Calculated properties

Compound & Symmetry & Case & Theory & Remark & Surface energy [J/m^2] \\
\hline
Pt2Ge & P6_3/mmc & (21-30) surface & r2SCAN & perhaps lowered by a distortion & 1.25 \\